Simulation summary

DFT (r2SCAN) run on non-crystalline InGaZnO4 formed by cooling at 3 kelvin per picosecond, H atom (of a hydroxyl; nearest O at 1.001 and 1.63 Å; its O has Ga at 1.84 Å (which has 4 O), Zn at 2.00 Å (5 O)) at interstitial H (charge -1; as a hydroxyl; nearest metals Ga at 2.2 Å, In at 2.5 Å, Zn at 2.6 Å, Ga at 2.7 Å and Ga at 2.8 Å) (remark: such values missed their lab check, which had only other elements; a learned potential made the glass; it may ionize in a larger cell; metals trap two of the electrons, and in HSE06 such forms are almost never as stable as charge +1; includes a lasting rearrangement of the glass) finished: C_Q(²H) = 0.186 MHz, η_Q = 0.15
transition-state theory on ωB97M-V//r2SCAN+rVV10 run on a-Si3N4 surface bearing 4.3 NH2 groups and 4.3 NH groups per nm², reaction N-H* + Ru(cymene)(chd) → N-Ru(chd)(cymene·H)* (Ru(cymene)(chd) = (1,3-cyclohexadiene)(p-cymene)ruthenium), lateral cell area 1.16 nm², under 10 Pa of gas (remark: r2SCAN+rVV10 missed its lab check on sticking probabilities; a lower path may exist; crowded by its periodic images; its edge-sharing tetrahedra may be unusually reactive; one patch of a glass that a learned potential made; the product can fall back, so it assumes a further step that takes 1 s; the saddle may be that of another motion; the slab has a lower form; with estimated vibrations) finished: log10 of the net rate per site in s⁻¹ at 150 °C, ignoring competing reactions = -22.3, log10 of the net rate per site in s⁻¹ at 250 °C, ignoring competing reactions = -20.9, log10 of the net rate per site in s⁻¹ at 350 °C, ignoring competing reactions = -19.9, log10 of the net rate per site in s⁻¹ at 450 °C, ignoring competing reactions = -19.2
ωB97X-D3(BJ) run on gaseous LaCl3(NHMe2)⁺, doublet, in loosely held pieces, cation of: trichloro(dimethylamine)lanthanum finished: ZPVE = 2.584 eV
DFT (r2SCAN) run on fcc Rh(001)/O/fcc Rh(001) junction with 15.6 O atoms per nm², from bottom to top, no twist between close-packed directions (remark: an idealized interface) finished: mean net Bader charge on interlayer O = -0.88 e, nearest-neighbour O–Rh spacing (minimum) = 1.92 Å
ωB97M(2)//PBE0-D3(BJ) run on gas-phase reaction Al(CH3)2Cp → Al(cyclo[CCHCHCHCH])(CH3) + CH4 (remark: not checked against measurements) finished: 298 K enthalpy of reaction = 201.8 kJ/mol
DFT (r2SCAN) run on TaN (space group P-6m2), WC-type structure, under a constant hydrostatic pressure of 4 GPa, in tension along [0001], other stresses relaxed, stress and strain counted from the hydrostatic state finished: true stress at 1% elongation = 8.13 GPa, true stress at 2.5% elongation = 19.7 GPa, true stress at 5% elongation = 37.3 GPa, true stress at 7.5% elongation = 53.1 GPa, true stress at 10% elongation = 67.2 GPa, true stress at 12.5% elongation = 79.6 GPa
G0W0@r2SCAN + r2SCAN relaxation energies run on t-ZrO2, Mo replacing Zr (remark: less sure for a partly filled d or f shell; the host's gap may be too narrow; not converged with the cell's size; not checked against measurements) finished: (2+/+) double donor level above the valence band = 2.81 eV
HSE06 (partly with r2SCAN force constants) + T-matrix and Boltzmann transport run on AlN, Mo replacing Al, N_defect = 1e20 cm^-3, charge state +3, free-carrier scattering omitted (remark: the same calculation in r2SCAN missed its lab check on dopants that give free carriers; the defect's scattering is probably a little low; from a small supercell, whose images affect the defect strongly) finished: avg. phonon-defect relaxation rate 1/τ_def (f = 2 THz) = 1.5 ns⁻¹, avg. phonon-defect relaxation rate 1/τ_def (f = 3 THz) = 11 ns⁻¹, avg. phonon-defect relaxation rate 1/τ_def (f = 4 THz) = 76 ns⁻¹, avg. phonon-defect relaxation rate 1/τ_def (f = 6 THz) = 200 ns⁻¹, avg. phonon-defect relaxation rate 1/τ_def (f = 8 THz) = 160 ns⁻¹, avg. phonon-defect relaxation rate 1/τ_def (f = 12 THz) = 200 ns⁻¹